Simulation summary

Calculations on Ba3PaV2O9 (Cm, no. 8) with r²SCAN+U shifted to the HSE06 gap yield a theoretical E_onset − Eg of 0.08 eV, an E_onset (direct absorption, α = 10/μm) of 2.13 eV, a direct absorption coefficient at 589 nm of 3.1 per μm and an ideal PCE at 0.5 μm absorber thickness (direct transitions only) of 19.1 %.